Simulation summary

| formula | symmetry | system | functional | remark | bulk elastic modulus [GPa] | observed |
|---|---|---|---|---|---|---|
| KMgP | #129 | - | PET-OMat-S (machine-learned potential) | - | 29 | - |
| Ba3HfZr2O9 | #65 | - | SevenNet-0 (machine-learned potential) | - | 155 | - |
| B1 HfN | - | - | PBEsol | - | 292 | bulk modulus = 306 GPa (rock salt) |
| CSi5 | P3m1 | - | PBE | - | 98 | - |
| CdZnHf2O6 | #146 | - | PBEsol | - | 159 | - |
| Ba2LaAg5Te6 | #12 | - | MACE-MPA-0 (machine-learned potential) | - | 32 | - |
| ScTaP2 | #187 | P-6m2 chemical order, 5% hetero-pairs | PET-MAD-S 1.6 (machine-learned potential) | - | 130 | - |
| MnCoCl2Br2 | #12 | - | rVV10 | not the ground state | 24 | - |
| gray As | - | - | LDA | - | 64 | bulk modulus = 63.1 GPa (298 K) |
| ScCu2InO4 | #12 | - | SevenNet-l3i5 (machine-learned potential) | - | 124 | - |
| L21 Co2MnSi | - | at the lattice parameters of Co2MnGa | PBEsol | - | 203 | - |
| Li4AgF5 | #12 | - | PBEsol | - | 57 | - |
| ZrNiSi2 | #26 | - | MACE-MPA-0 (machine-learned potential) | - | 136 | - |
| FePtGeSi | P21 | - | PET-OMat-S (machine-learned potential) | - | 133 | - |
| Bi5SbTe6 | #156 | - | GFN1-xTB (tight binding) | - | 63 | - |
| WMoS2Se2 | #187 | - | GFN1-xTB (tight binding) | - | 54 | - |